N12 predicts that WMnFeGa (P-42m) has a volume of 12.3 Å³ per atom. MACE-MPA-0 (machine-learned potential) predicts that Mg7Ga (P-6m2) (on the lattice of Mg7Sn) has a bulk modulus of 30 GPa. GGA-PBEsol predicts that AgSnY (P63mc) (under biaxial strain of +1.2% in the (0001) plane) has a volume of 23.3 Å³ per atom. GGA-PBEsol predicts that La3Zn2Sn2 (Immm) has a volume of 27.4 Å³ per atom. rVV10 predicts that C4H5IN2O (P-1) (4 GPa) (remark: doubtful: the cell isn't fully relaxed) has a mean electron mass of 1.46 electron masses. HSE12 predicts that CdCuGaS3 (Cc) (P1-ordered, unlike-pair fraction 71%) has a calculated band gap of 1.90 eV. GGA-PBEsol predicts that GaInMgO6Zn2 (Pm) has a volume of 11.9 Å³ per atom. GGA-PBEsol gives Lu2TeS (R3m) a longitudinal speed of sound in a polycrystal of 4.114 km/s, a transverse speed of sound in a polycrystal of 2.380 km/s and an elastic Debye temperature of 280.1 K. r2SCAN+D3(BJ) predicts that C12H12Br4CuN2 (P-1) (+1.6% (100) biaxial strain, out-of-plane dimension fixed) (remark: doubtful: a missing or small moment may come from starting with too little spin, or none) has a density of states within about 0.4 eV of the Fermi level of 0.091 states/eV per atom. CHGNet 0.3.0 (machine-learned potential) gives Ba4S10Zr3 (I4/mmm) (-1.5% axial strain in the [110] direction) an energy relative to the unstrained cell of 0.885 meV/atom and a uniaxial stress, positive in tension of -0.653 GPa. GGA-PBEsol predicts that AsLaSeSr (P2/m) has a calculated band gap of 0.00 eV. HSE06 hybrid DFT gives Ti2TaVN2 (P4mm) (-1.5% biaxial strain in the (100) plane) a calculated band gap of 0.00 eV. HSE06 hybrid DFT predicts that Al4InN7Sc2 (R3m) (under biaxial strain of +1% in the (0001) plane) has a calculated smallest direct gap of 2.709 eV. GGA-PBEsol predicts that Ag2Mn (C2/m) (+1.5% (010) biaxial strain, out-of-plane dimension fixed) has a net moment of 0.00 μB per atom. GGA-PBEsol gives ZrMnGe (I4/mmm) (+2.25% uniaxial strain along [001]) a net moment of 0.61 μB per atom. PET-OMat-S (machine-learned potential) predicts that GeTaW (P-62m) has an elastic constant C44 of 113.8 GPa, a Poisson's ratio (Hill average) of 0.309, a longitudinal speed of sound in a polycrystal of 4.852 km/s, a transverse speed of sound in a polycrystal of 2.551 km/s and an elastic Debye temperature of 335.5 K. MACE-MPA-0 (machine-learned potential) gives Cu3Ga (Pm-3m) a shear modulus (Hill average) of 41.48 GPa, a Young's modulus (Hill average) of 111.9 GPa, an elastic constant C11 of 150.2 GPa, an elastic constant C12 of 110.0 GPa, an elastic constant C44 of 67.09 GPa and a Poisson's ratio (Hill average) of 0.349. PET-OMat-S (machine-learned potential) predicts that ZrIrGa5 (P4/mmm) has a volume of 17.5 Å³ per atom. rev-vdW-DF2 gives ScBiSb2S3Te3 (Pm) a mean electron mass of 0.44 electron masses. optB88-vdW predicts that Ge2IrPtSi2 (R-3m) (lattice fixed to that of IrNiGe2Si2) has a calculated band gap of 0.00 eV. vdW-DF2 predicts that BSSe (P-1) has a hole mass (harmonic mean over directions) of 0.913 m_e, a shear modulus (Hill average) of 7.07 GPa, a Young's modulus (Hill average) of 18.10 GPa and a Poisson's ratio (Hill average) of 0.280. r2SCAN+D3(BJ) predicts that C7H6FN3O4S2 (P1) (under biaxial strain of +1.2% in the (001) plane) (remark: doubtful) has a hole mass (harmonic mean over directions) of 6.503 m_e. PET-MAD-S 1.6 (machine-learned potential) predicts that BaSiCl6 (Fm-3m) (remark: without LO-TO splitting) has a top optical phonon of 385 cm⁻¹. PET-OMat-S (machine-learned potential) gives CuLa3PbSe7 (P63) (remark: without LO-TO splitting) a top optical phonon of 213 cm⁻¹.